Relaxed structures from a DFT study of Sc on Si's site at the Si core of the basal 90° Shockley partial in SiC (P63mc)

They can include metastable forms and reference structures, such as a clean host or a free molecule. Learned potentials proposed many of the starting structures, and made any amorphous part.

The defect in the dipole's cell (C448ScSi447, charge +1), relaxed in r2SCAN:
896
Lattice="19.5527 -20.1928 -1.5565 17.7566 20.1928 1.5522 0 0 12.3107" pbc="T T T"
C 8.893 -5.502 -0.064
C 17.567 -17.97 -0.007
Si 19.36 -17.344 -0.004
C 19.446 -15.451 -0.007
Si 15.93 -14.801 -0.005
Si 21.236 -14.825 -0.01
C 15.965 -12.91 -0.008
C 21.279 -12.92 -0.013
Si 14.202 -12.28 -0.01
Si 19.507 -12.29 -0.012
Si 24.851 -12.311 -0.02
C 14.203 -10.406 -0.013
C 19.521 -10.396 -0.013
C 24.867 -10.397 -0.016
Si 12.429 -9.792 -0.016
Si 17.742 -9.769 -0.013
Si 23.086 -9.754 -0.014
Si 28.435 -9.767 -0.017
C 12.414 -7.918 -0.021
C 17.725 -7.874 -0.013
C 23.085 -7.838 -0.013
C 28.449 -7.836 -0.011
Si 8.886 -7.35 -0.037
Si 14.174 -7.285 -0.014
Si 19.494 -7.242 -0.012
Si 24.869 -7.195 -0.013
Si 30.249 -7.229 -0.008
C 14.135 -5.407 -0.011
C 19.446 -5.349 -0.013
C 24.85 -5.271 -0.013
C 30.285 -5.325 -0.002
Si 10.648 -4.887 -0.021
Si 5.412 -4.809 -0.021
Si 15.879 -4.75 -0.01
Si 21.21 -4.706 -0.016
Si 32.104 -4.713 0
Si 26.646 -4.603 0.017
C 10.657 -3.056 -0.011
C 5.493 -2.924 -0.018
C 15.78 -2.858 -0.004
C 21.099 -2.806 -0.023
C 32.2 -2.811 0.007
Si 13.992 -2.256 0
Si 3.792 -2.236 0.013
Si 19.27 -2.198 -0.013
Si 30.429 -2.153 0.009
Si 24.692 -2.12 -0.013
C 13.787 -0.368 0.024
C 19.059 -0.311 -0.011
C 30.68 -0.262 0.002
C 36.001 -0.307 0.003
C 26.622 -2.633 0.056
C 4.054 -0.344 0.075
Si 5.931 0.244 0.124
Si 11.991 0.227 0.069
Si 27.304 0.521 0.372
Si 9.406 0.203 1.201
C 8.075 -3.025 1.362
Si 25.135 0.536 1.381
C 8.965 2.094 1.412
C 20.224 -17.98 1.539
Si 22.033 -17.362 1.54
C 22.113 -15.465 1.531
C 16.8 -15.435 1.533
Si 23.914 -14.852 1.522
Si 18.578 -14.81 1.531
C 13.322 -12.885 1.53
C 18.619 -12.913 1.528
C 23.95 -12.938 1.521
Si 16.853 -12.284 1.528
Si 22.175 -12.296 1.525
C 11.548 -10.41 1.525
C 16.859 -10.4 1.526
C 22.192 -10.392 1.525
C 27.54 -10.411 1.521
Si 9.774 -9.803 1.521
Si 15.084 -9.779 1.526
Si 20.409 -9.763 1.527
Si 25.762 -9.756 1.523
C 9.767 -7.94 1.509
C 15.066 -7.895 1.524
C 20.397 -7.86 1.526
C 25.768 -7.83 1.525
Si 11.533 -7.325 1.524
Si 16.827 -7.259 1.526
Si 22.173 -7.225 1.526
Si 27.555 -7.191 1.529
C 6.26 -5.452 1.515
C 11.514 -5.464 1.527
C 16.779 -5.372 1.528
C 22.131 -5.324 1.524
C 27.567 -5.264 1.537
Si 8.033 -4.874 1.456
Si 13.246 -4.789 1.527
Si 18.533 -4.727 1.527
Si 23.906 -4.673 1.523
Si 29.4 -4.669 1.538
C 2.892 -2.869 1.544
C 13.173 -2.898 1.539
C 18.421 -2.832 1.527
C 23.802 -2.771 1.51
C 29.472 -2.772 1.549
Si 6.375 -2.356 1.527
Si 11.399 -2.312 1.524
Si 16.614 -2.218 1.536
Si 21.953 -2.177 1.519
Si 33.138 -2.185 1.547
C 21.694 -0.293 1.518
C 33.369 -0.292 1.53
Si 19.887 0.334 1.531
Si 35.164 0.331 1.541
C 14.38 2.176 1.546
C 19.718 2.224 1.535
C 24.915 2.381 1.536
Si 5.177 2.796 1.546
Si 10.75 2.755 1.514
Si 16.148 2.822 1.541
Si 21.453 2.879 1.537
C 5.243 4.697 1.536
C 10.685 4.657 1.529
C 16.065 4.711 1.538
C 21.388 4.759 1.538
Si 7.052 5.306 1.508
Si 12.466 5.312 1.537
Si 17.831 5.359 1.537
Si 23.134 5.426 1.549
C 7.075 7.229 1.526
C 12.442 7.222 1.539
C 17.796 7.252 1.539
C 23.112 7.297 1.543
C 28.421 7.323 1.543
Si 10.653 7.848 1.537
Si 16.01 7.869 1.54
Si 21.336 7.899 1.54
Si 26.649 7.923 1.544
C 10.659 9.766 1.542
C 16.008 9.762 1.543
C 21.327 9.772 1.54
C 26.643 9.781 1.535
Si 14.231 10.396 1.544
Si 19.557 10.401 1.542
Si 24.868 10.391 1.537
C 14.256 12.302 1.549
C 19.574 12.29 1.545
C 24.868 12.256 1.533
Si 16.044 12.926 1.548
Si 21.349 12.904 1.541
C 21.392 14.784 1.544
Si 27.691 -2.077 1.618
C 11.157 -0.422 1.59
C 1.342 -0.317 1.556
C 16.396 -0.332 1.553
Si 3.15 0.303 1.571
Si 14.57 0.283 1.579
Si 29.952 0.38 1.581
C 3.347 2.195 1.554
C 30.075 2.28 1.572
Si 31.849 2.887 1.556
Si 26.66 3.006 1.596
C 31.912 4.773 1.55
C 26.655 4.857 1.571
Si 28.42 5.46 1.55
C 16.102 14.82 1.553
Si 17.897 15.449 1.552
C 18.008 17.345 1.56
Si 16.26 17.99 1.56
C 6.745 -0.521 1.76
C 28.185 -0.232 1.815
C 8.278 -0.526 2.472
Si 8.811 -2.356 2.905
Si 8.885 -7.336 3.044
C 8.882 -5.477 3.019
Si 10.622 -4.831 3.048
Si 24.696 -2.118 3.028
C 24.402 -0.233 2.96
Si 22.554 0.369 3.028
Si 7.937 2.717 2.972
C 7.95 4.64 3.026
C 17.569 -17.967 3.077
Si 19.36 -17.342 3.077
C 19.446 -15.449 3.072
Si 15.945 -14.784 3.073
Si 21.235 -14.823 3.069
C 15.973 -12.9 3.07
C 21.279 -12.92 3.065
Si 14.205 -12.279 3.07
Si 19.507 -12.289 3.068
Si 24.852 -12.313 3.058
C 14.206 -10.407 3.067
C 19.52 -10.396 3.067
C 24.867 -10.399 3.062
Si 12.432 -9.796 3.064
Si 17.741 -9.769 3.067
Si 23.085 -9.758 3.064
Si 28.435 -9.766 3.062
C 12.421 -7.927 3.058
C 17.724 -7.875 3.066
C 23.081 -7.843 3.065
C 28.447 -7.834 3.069
Si 14.176 -7.286 3.062
Si 19.493 -7.243 3.066
Si 24.863 -7.202 3.064
Si 30.243 -7.216 3.077
C 14.139 -5.408 3.062
C 19.443 -5.351 3.066
C 24.84 -5.287 3.061
C 30.272 -5.297 3.09
Si 5.412 -4.814 3.065
Si 15.879 -4.749 3.068
Si 21.207 -4.709 3.063
Si 32.1 -4.706 3.081
Si 26.632 -4.626 3.065
C 5.498 -2.937 3.074
C 10.579 -2.937 3.054
C 15.778 -2.854 3.074
C 21.094 -2.813 3.059
C 32.194 -2.81 3.092
C 26.58 -2.693 3.061
Si 3.787 -2.246 3.083
Si 13.983 -2.25 3.082
Si 19.271 -2.2 3.066
Si 30.428 -2.117 3.09
C 13.703 -0.368 3.137
C 3.969 -0.348 3.115
C 19.053 -0.315 3.065
C 30.83 -0.252 3.071
C 36.007 -0.305 3.089
Si 5.763 0.241 3.149
Si 0.504 0.321 3.102
Si 17.247 0.312 3.08
Si 32.575 0.356 3.082
C 6.063 2.132 3.069
C 11.661 2.118 3.084
C 17.067 2.204 3.077
C 22.347 2.253 3.067
C 32.706 2.25 3.089
C 27.522 2.386 3.143
Si 13.45 2.78 3.087
Si 18.815 2.848 3.072
Si 24.061 2.94 3.081
Si 34.481 2.868 3.086
Si 29.277 3.002 3.1
C 13.375 4.678 3.078
C 18.735 4.733 3.075
C 24.022 4.809 3.087
C 29.293 4.852 3.086
Si 9.755 5.275 3.064
Si 15.153 5.334 3.079
Si 20.49 5.384 3.075
Si 31.066 5.435 3.087
Si 25.773 5.463 3.096
C 9.756 7.204 3.074
C 15.121 7.236 3.079
C 20.459 7.269 3.077
C 25.763 7.323 3.085
Si 7.976 7.859 3.068
Si 13.332 7.855 3.08
Si 18.679 7.883 3.078
Si 23.99 7.919 3.08
Si 29.308 7.921 3.082
C 13.335 9.76 3.083
C 18.672 9.767 3.08
C 23.982 9.78 3.077
Si 11.557 10.407 3.084
Si 16.899 10.398 3.082
Si 22.21 10.399 3.078
C 11.577 12.327 3.092
C 16.922 12.295 3.086
C 22.218 12.276 3.079
Si 13.375 12.939 3.09
Si 18.702 12.92 3.085
Si 23.992 12.874 3.072
C 13.426 14.837 3.096
C 18.758 14.808 3.089
Si 20.543 15.43 3.086
Si 15.234 15.46 3.095
C 15.343 17.358 3.101
Si 18.915 17.979 3.1
Si 11.821 0.218 3.185
Si 27.882 0.58 3.462
Si 8.339 0.213 4.294
C 8.06 -3.005 4.495
Si 25.098 0.405 4.544
Si 29.983 0.539 4.526
C 8.793 2.081 4.503
C 20.219 -17.979 4.617
Si 22.028 -17.36 4.617
C 22.111 -15.464 4.607
C 16.796 -15.438 4.613
Si 23.913 -14.85 4.599
Si 18.576 -14.812 4.612
C 13.317 -12.893 4.608
C 18.618 -12.915 4.608
C 23.95 -12.938 4.597
Si 16.852 -12.285 4.61
Si 22.175 -12.297 4.603
C 11.548 -10.412 4.603
C 16.859 -10.4 4.608
C 22.191 -10.394 4.604
C 27.539 -10.411 4.598
Si 9.774 -9.805 4.596
Si 15.083 -9.779 4.606
Si 20.409 -9.763 4.605
Si 25.761 -9.757 4.601
C 9.768 -7.943 4.582
C 15.065 -7.894 4.604
C 20.397 -7.859 4.605
C 25.765 -7.83 4.604
Si 11.531 -7.323 4.588
Si 16.827 -7.259 4.605
Si 22.174 -7.224 4.604
Si 27.551 -7.187 4.607
C 6.26 -5.458 4.597
C 11.512 -5.459 4.581
C 16.779 -5.372 4.606
C 22.133 -5.322 4.603
C 27.543 -5.253 4.615
Si 8.024 -4.866 4.555
Si 13.252 -4.8 4.601
Si 18.533 -4.728 4.606
Si 23.911 -4.671 4.598
Si 29.349 -4.614 4.613
C 2.894 -2.863 4.625
C 13.187 -2.919 4.61
C 18.423 -2.833 4.608
C 23.82 -2.761 4.586
C 29.343 -2.63 4.617
Si 11.418 -2.365 4.624
Si 6.379 -2.297 4.61
Si 16.617 -2.219 4.613
Si 21.96 -2.172 4.592
Si 33.142 -2.18 4.621
Si 27.385 -2.073 4.649
C 16.412 -0.332 4.62
C 21.704 -0.289 4.566
C 33.377 -0.289 4.63
Si 14.596 0.285 4.637
Si 19.893 0.333 4.593
Si 35.165 0.334 4.632
C 3.36 2.19 4.639
C 14.397 2.178 4.62
C 19.715 2.223 4.607
C 24.945 2.299 4.61
C 30.139 2.393 4.631
Si 10.68 2.682 4.597
Si 5.196 2.782 4.63
Si 16.156 2.825 4.616
Si 21.45 2.876 4.601
Si 31.891 2.935 4.629
Si 26.655 3.002 4.646
C 10.652 4.616 4.609
C 5.25 4.688 4.617
C 16.069 4.713 4.616
C 21.386 4.758 4.611
C 31.935 4.806 4.625
C 26.649 4.853 4.636
Si 7.059 5.292 4.588
Si 12.449 5.292 4.614
Si 17.834 5.36 4.614
Si 23.129 5.432 4.612
Si 28.419 5.455 4.63
C 7.077 7.221 4.604
C 12.434 7.211 4.616
C 17.797 7.252 4.617
C 23.109 7.301 4.616
C 28.42 7.32 4.623
Si 10.65 7.848 4.614
Si 16.012 7.869 4.618
Si 21.334 7.9 4.616
Si 26.648 7.926 4.621
C 10.658 9.765 4.619
C 16.009 9.762 4.62
C 21.326 9.774 4.617
C 26.643 9.782 4.612
Si 14.232 10.398 4.621
Si 19.556 10.401 4.619
Si 24.869 10.394 4.614
C 14.258 12.303 4.627
C 19.573 12.289 4.623
C 24.869 12.261 4.61
Si 16.046 12.926 4.626
Si 21.348 12.903 4.62
C 16.104 14.819 4.631
C 21.391 14.782 4.623
Si 17.899 15.45 4.63
C 18.012 17.347 4.639
Si 16.264 17.991 4.64
C 6.594 -0.401 4.69
C 1.354 -0.316 4.653
C 26.83 -0.241 4.728
Si 3.175 0.299 4.674
C 11.027 -0.536 4.834
C 9.485 -0.555 5.511
Si 8.977 -2.386 5.97
Si 15.925 -14.804 6.15
Si 21.234 -14.826 6.148
C 15.963 -12.913 6.146
C 21.278 -12.922 6.144
Si 14.199 -12.284 6.148
Si 19.506 -12.291 6.147
Si 24.85 -12.312 6.136
C 14.202 -10.408 6.144
C 19.52 -10.397 6.145
C 24.866 -10.397 6.14
Si 12.429 -9.793 6.142
Si 17.742 -9.77 6.146
Si 23.084 -9.757 6.142
Si 28.435 -9.766 6.139
C 12.414 -7.919 6.135
C 17.725 -7.874 6.145
C 23.08 -7.844 6.143
C 28.446 -7.833 6.145
Si 8.886 -7.351 6.119
Si 14.174 -7.285 6.142
Si 19.494 -7.242 6.144
Si 24.861 -7.203 6.143
Si 30.243 -7.218 6.137
C 8.893 -5.502 6.091
C 14.135 -5.408 6.145
C 19.446 -5.348 6.145
C 24.834 -5.287 6.146
C 30.272 -5.301 6.133
Si 10.648 -4.887 6.135
Si 5.412 -4.809 6.135
Si 15.879 -4.751 6.146
Si 21.211 -4.705 6.142
Si 32.094 -4.699 6.146
C 10.657 -3.056 6.144
C 5.493 -2.923 6.138
C 21.104 -2.804 6.14
C 32.177 -2.796 6.144
Si 19.275 -2.198 6.145
Si 24.665 -2.125 6.149
Si 30.399 -2.109 6.138
C 19.068 -0.311 6.147
C 24.246 -0.257 6.071
C 30.692 -0.221 6.115
Si 22.485 0.366 6.11
Si 32.509 0.365 6.145
C 11.688 2.119 6.14
C 22.336 2.257 6.136
Si 7.949 2.721 6.091
Si 18.817 2.846 6.149
Si 24.045 2.965 6.119
C 7.954 4.644 6.125
C 24.016 4.823 6.142
Si 9.755 5.279 6.143
Si 7.976 7.859 6.146
C 17.557 -17.971 6.158
Si 19.354 -17.346 6.157
C 19.443 -15.452 6.152
Si 26.625 -4.637 6.168
C 15.78 -2.858 6.152
C 26.564 -2.714 6.21
Si 13.992 -2.256 6.155
Si 3.792 -2.236 6.169
C 13.788 -0.368 6.179
C 4.053 -0.344 6.232
C 35.995 -0.305 6.175
Si 11.991 0.227 6.224
Si 0.49 0.322 6.182
Si 17.242 0.312 6.161
C 6.095 2.141 6.186
C 17.066 2.203 6.157
C 32.692 2.251 6.169
C 27.491 2.376 6.185
Si 13.462 2.792 6.15
Si 34.472 2.865 6.169
Si 29.262 2.955 6.172
C 13.38 4.685 6.153
C 18.737 4.731 6.153
C 29.282 4.822 6.169
Si 15.156 5.337 6.153
Si 20.492 5.383 6.15
Si 31.056 5.422 6.164
Si 25.772 5.466 6.165
C 9.756 7.206 6.151
C 15.123 7.237 6.156
C 20.46 7.268 6.155
C 25.762 7.326 6.159
Si 13.332 7.854 6.154
Si 18.679 7.882 6.156
Si 23.989 7.918 6.154
Si 29.307 7.919 6.161
C 13.335 9.759 6.158
C 18.672 9.767 6.158
C 23.982 9.78 6.153
Si 11.557 10.406 6.158
Si 16.899 10.398 6.16
Si 22.21 10.399 6.156
C 11.58 12.322 6.163
C 16.922 12.296 6.164
C 22.218 12.276 6.157
Si 13.376 12.94 6.166
Si 18.703 12.92 6.163
Si 23.993 12.871 6.152
C 13.427 14.838 6.171
C 18.758 14.809 6.168
Si 20.543 15.433 6.165
Si 15.234 15.461 6.17
C 15.345 17.358 6.177
Si 18.916 17.98 6.181
Si 5.931 0.244 6.28
Si 27.243 0.554 6.354
Si 9.406 0.203 7.356
C 8.075 -3.026 7.517
C 28.21 -0.337 7.539
Si 25.008 0.587 7.503
Si 8.033 -4.875 7.612
Si 27.711 -2.134 7.649
C 8.965 2.094 7.567
C 20.22 -17.982 7.696
Si 22.031 -17.364 7.696
C 22.112 -15.467 7.688
C 16.784 -15.446 7.69
Si 23.913 -14.852 7.679
Si 18.568 -14.816 7.689
C 13.316 -12.901 7.686
C 18.614 -12.918 7.685
C 23.95 -12.939 7.677
Si 16.847 -12.292 7.686
Si 22.175 -12.296 7.682
C 11.548 -10.415 7.681
C 16.857 -10.405 7.684
C 22.192 -10.392 7.683
C 27.54 -10.411 7.676
Si 9.774 -9.806 7.677
Si 15.083 -9.782 7.683
Si 20.41 -9.762 7.683
Si 25.762 -9.756 7.679
C 9.767 -7.942 7.665
C 15.066 -7.897 7.68
C 20.399 -7.858 7.683
C 25.768 -7.828 7.682
Si 11.532 -7.326 7.68
Si 16.827 -7.259 7.683
Si 22.175 -7.223 7.682
Si 27.555 -7.191 7.689
C 6.26 -5.453 7.671
C 11.513 -5.465 7.683
C 16.779 -5.372 7.684
C 22.135 -5.32 7.683
C 27.568 -5.259 7.698
Si 13.246 -4.789 7.683
Si 18.533 -4.727 7.683
Si 23.911 -4.669 7.685
Si 29.408 -4.683 7.69
C 2.891 -2.869 7.7
C 13.172 -2.898 7.694
C 18.422 -2.832 7.684
C 23.812 -2.758 7.694
C 29.486 -2.795 7.693
Si 6.375 -2.356 7.682
Si 11.399 -2.312 7.679
Si 16.614 -2.218 7.692
Si 21.956 -2.174 7.685
Si 33.118 -2.183 7.693
C 11.158 -0.423 7.745
C 1.341 -0.317 7.716
C 16.397 -0.332 7.708
C 21.715 -0.285 7.678
C 33.31 -0.287 7.707
Si 3.149 0.303 7.729
Si 14.57 0.284 7.734
Si 19.891 0.337 7.689
Si 35.133 0.332 7.71
Si 29.895 0.393 7.687
C 3.346 2.194 7.711
C 14.382 2.176 7.702
C 19.72 2.225 7.689
C 30.057 2.274 7.709
C 24.888 2.417 7.674
Si 5.176 2.796 7.702
Si 10.75 2.755 7.669
Si 16.15 2.822 7.696
Si 21.452 2.884 7.675
Si 31.833 2.883 7.706
Si 26.654 3.019 7.732
C 5.243 4.697 7.692
C 10.685 4.657 7.685
C 16.065 4.711 7.693
C 21.39 4.761 7.69
C 31.906 4.768 7.703
C 26.646 4.867 7.703
Si 7.052 5.306 7.664
Si 12.466 5.312 7.692
Si 17.832 5.359 7.692
Si 23.136 5.429 7.688
Si 28.419 5.45 7.709
C 7.074 7.229 7.681
C 12.442 7.222 7.694
C 17.797 7.252 7.694
C 23.114 7.298 7.694
C 28.422 7.317 7.7
Si 10.652 7.848 7.691
Si 16.011 7.869 7.696
Si 21.337 7.899 7.694
Si 26.649 7.92 7.699
C 10.658 9.766 7.695
C 16.008 9.762 7.698
C 21.328 9.772 7.695
C 26.644 9.779 7.691
Si 14.231 10.396 7.699
Si 19.557 10.401 7.697
Si 24.868 10.39 7.692
C 14.257 12.302 7.703
C 19.574 12.289 7.7
C 24.868 12.255 7.689
Si 16.045 12.927 7.704
Si 21.349 12.904 7.697
C 16.102 14.82 7.709
C 21.393 14.784 7.7
Si 17.897 15.45 7.708
C 18.007 17.346 7.717
Si 16.259 17.992 7.717
C 6.746 -0.521 7.915
C 8.279 -0.526 8.627
Si 8.811 -2.357 9.06
Si 7.938 2.717 9.127
C 17.553 -17.973 9.23
Si 19.351 -17.346 9.231
C 19.44 -15.453 9.226
Si 15.92 -14.808 9.228
Si 21.232 -14.825 9.224
C 15.961 -12.917 9.225
C 21.276 -12.921 9.221
Si 14.199 -12.288 9.224
Si 19.505 -12.292 9.223
Si 24.853 -12.313 9.213
C 14.204 -10.412 9.221
C 19.52 -10.397 9.222
C 24.869 -10.398 9.218
Si 12.431 -9.798 9.218
Si 17.741 -9.771 9.222
Si 23.089 -9.754 9.22
Si 28.435 -9.767 9.218
C 12.421 -7.929 9.213
C 17.725 -7.876 9.222
C 23.089 -7.834 9.22
C 28.448 -7.837 9.226
Si 8.885 -7.338 9.199
Si 14.176 -7.287 9.217
Si 19.494 -7.242 9.222
Si 24.874 -7.192 9.22
Si 30.249 -7.231 9.227
C 8.882 -5.478 9.174
C 14.138 -5.409 9.217
C 19.445 -5.349 9.222
C 24.862 -5.261 9.221
C 30.284 -5.329 9.234
Si 5.412 -4.815 9.22
Si 10.621 -4.832 9.203
Si 15.878 -4.749 9.223
Si 21.209 -4.706 9.22
Si 32.101 -4.712 9.232
Si 26.663 -4.596 9.234
C 5.498 -2.938 9.229
C 10.579 -2.937 9.21
C 15.776 -2.854 9.228
C 21.094 -2.808 9.219
C 32.19 -2.81 9.239
C 26.665 -2.575 9.247
Si 3.787 -2.246 9.239
Si 13.983 -2.249 9.237
Si 19.268 -2.199 9.223
Si 30.417 -2.156 9.244
Si 24.732 -2.123 9.209
C 19.054 -0.312 9.221
C 35.992 -0.307 9.245
C 24.488 -0.2 9.157
Sc 27.014 0.243 9.182
Si 17.245 0.313 9.235
Si 22.513 0.404 9.199
C 6.064 2.131 9.224
C 11.661 2.118 9.24
C 17.069 2.205 9.232
C 32.66 2.236 9.25
C 22.341 2.271 9.223
C 27.464 2.378 9.246
Si 13.45 2.78 9.242
Si 18.818 2.85 9.227
Si 29.206 2.924 9.246
Si 34.451 2.857 9.246
Si 24.041 2.985 9.217
C 7.95 4.64 9.181
C 13.375 4.678 9.233
C 18.738 4.734 9.23
C 24.019 4.831 9.239
C 29.281 4.806 9.243
Si 9.755 5.276 9.219
Si 15.153 5.334 9.234
Si 20.493 5.385 9.23
Si 31.045 5.41 9.242
C 9.756 7.204 9.229
C 15.121 7.236 9.234
C 20.461 7.269 9.232
C 25.766 7.317 9.242
Si 7.976 7.859 9.223
Si 13.332 7.855 9.235
Si 18.68 7.883 9.233
Si 23.992 7.914 9.235
Si 29.306 7.913 9.239
C 13.334 9.76 9.237
C 18.672 9.767 9.235
C 23.983 9.777 9.232
Si 11.557 10.408 9.234
Si 16.899 10.399 9.237
Si 22.211 10.398 9.234
C 11.577 12.327 9.236
C 16.922 12.296 9.241
C 22.219 12.275 9.235
Si 13.373 12.941 9.24
Si 18.702 12.92 9.24
Si 23.993 12.873 9.228
C 13.421 14.842 9.243
C 18.757 14.809 9.245
Si 20.542 15.43 9.242
Si 15.229 15.463 9.246
C 13.702 -0.368 9.291
C 3.971 -0.349 9.27
C 30.635 -0.261 9.269
Si 5.765 0.241 9.304
Si 11.821 0.218 9.34
Si 0.497 0.319 9.258
Si 32.467 0.35 9.257
Si 25.783 5.455 9.252
C 15.33 17.363 9.251
Si 18.913 17.979 9.256
Si 8.34 0.213 10.449
C 9.768 -7.944 10.737
Si 11.531 -7.323 10.743
C 11.512 -5.459 10.736
Si 8.024 -4.866 10.71
C 8.06 -3.005 10.65
C 23.835 -2.75 10.742
Si 21.961 -2.171 10.749
C 21.704 -0.283 10.728
C 8.794 2.081 10.658
Si 7.059 5.292 10.743
C 20.22 -17.98 10.767
Si 22.029 -17.36 10.769
C 22.111 -15.464 10.761
C 16.788 -15.445 10.766
Si 23.913 -14.85 10.753
Si 18.571 -14.815 10.765
C 13.316 -12.899 10.765
C 18.615 -12.917 10.762
C 23.95 -12.937 10.752
Si 16.848 -12.291 10.762
Si 22.175 -12.295 10.757
C 11.549 -10.414 10.757
C 16.857 -10.404 10.76
C 22.193 -10.391 10.758
C 27.54 -10.412 10.753
Si 9.774 -9.806 10.751
Si 15.083 -9.78 10.759
Si 20.41 -9.761 10.76
Si 25.763 -9.755 10.756
C 15.065 -7.894 10.758
C 20.401 -7.857 10.759
C 25.769 -7.826 10.759
Si 16.827 -7.259 10.759
Si 22.178 -7.22 10.759
Si 27.554 -7.184 10.764
C 6.26 -5.459 10.752
C 16.778 -5.372 10.761
C 22.141 -5.316 10.758
C 27.562 -5.24 10.776
Si 13.252 -4.8 10.756
Si 18.532 -4.727 10.761
Si 23.92 -4.663 10.756
Si 29.396 -4.668 10.773
C 2.893 -2.864 10.779
C 13.186 -2.919 10.765
C 18.419 -2.832 10.761
C 29.454 -2.763 10.785
Si 11.418 -2.365 10.779
Si 6.379 -2.297 10.765
Si 16.614 -2.218 10.767
Si 33.134 -2.188 10.777
C 6.595 -0.402 10.845
C 1.356 -0.318 10.803
C 16.409 -0.332 10.773
C 33.333 -0.295 10.778
Si 3.177 0.298 10.827
Si 14.595 0.286 10.792
Si 19.883 0.336 10.751
Si 35.14 0.329 10.781
Si 29.77 0.407 10.818
Si 24.864 0.564 10.783
C 3.361 2.189 10.794
C 14.397 2.178 10.775
C 19.717 2.226 10.765
C 30.028 2.277 10.797
C 24.901 2.37 10.779
Si 10.68 2.682 10.753
Si 5.197 2.782 10.785
Si 16.157 2.825 10.771
Si 21.449 2.887 10.769
Si 31.814 2.877 10.787
Si 26.681 2.957 10.799
C 10.652 4.617 10.764
C 5.25 4.687 10.772
C 16.07 4.713 10.771
C 21.388 4.763 10.77
C 26.648 4.827 10.8
C 31.899 4.763 10.783
Si 12.449 5.292 10.769
Si 17.835 5.36 10.77
Si 23.132 5.436 10.776
Si 28.418 5.434 10.784
C 7.077 7.221 10.759
C 12.434 7.211 10.771
C 17.798 7.253 10.772
C 23.111 7.302 10.774
C 28.42 7.306 10.778
Si 10.651 7.849 10.768
Si 16.012 7.869 10.773
Si 21.335 7.901 10.772
Si 26.65 7.918 10.778
C 10.659 9.766 10.773
C 16.008 9.763 10.775
C 21.327 9.773 10.773
C 26.644 9.776 10.769
Si 14.231 10.398 10.775
Si 19.556 10.401 10.775
Si 24.87 10.39 10.77
C 14.256 12.304 10.779
C 19.573 12.289 10.778
C 24.869 12.259 10.766
Si 16.044 12.928 10.78
Si 21.348 12.902 10.775
C 16.101 14.822 10.784
C 21.391 14.782 10.778
Si 17.896 15.451 10.784
C 18.006 17.349 10.792
Si 16.255 17.991 10.793
Si 27.662 -2.075 10.877
C 11.027 -0.536 10.989
C 27.923 -0.239 11.095
C 9.485 -0.555 11.667
Si 8.977 -2.386 12.125
Si 7.949 2.722 12.246
C 24.251 -0.256 12.256
Si 0.493 0.321 12.328
Si 17.238 0.312 12.315
Si 32.498 0.349 12.314
Si 22.468 0.371 12.288
C 6.095 2.141 12.34
C 11.688 2.119 12.295
C 17.065 2.204 12.312
C 32.67 2.237 12.321
C 22.337 2.26 12.303
Si 13.462 2.792 12.305
Si 18.816 2.847 12.309
Si 29.239 2.94 12.349
Si 34.459 2.858 12.32
Si 24.041 2.982 12.333
C 7.954 4.644 12.28
C 13.38 4.685 12.308
C 18.737 4.732 12.309
C 24.016 4.829 12.315
C 29.281 4.811 12.33
Si 9.756 5.279 12.299
Si 15.156 5.337 12.308
Si 20.491 5.384 12.311
Si 31.05 5.413 12.322
Si 25.781 5.452 12.33
C 9.757 7.207 12.306
C 15.123 7.237 12.311
C 20.46 7.269 12.311
C 25.765 7.316 12.318
Si 7.976 7.859 12.301
Si 13.333 7.854 12.309
Si 18.679 7.883 12.312
Si 23.992 7.914 12.314
Si 29.307 7.915 12.314
C 13.336 9.758 12.313
C 18.672 9.767 12.313
C 23.983 9.777 12.309
Si 11.559 10.403 12.314
Si 16.898 10.399 12.315
Si 22.211 10.397 12.311
C 11.582 12.316 12.32
C 16.921 12.296 12.318
C 22.219 12.274 12.312
Si 13.376 12.937 12.32
Si 18.702 12.92 12.317
Si 23.993 12.87 12.307
C 13.428 14.836 12.326
C 18.757 14.81 12.322
Si 20.542 15.433 12.32
Si 15.233 15.46 12.326
C 15.34 17.359 12.332
Si 18.915 17.98 12.335
C 27.487 2.366 12.39
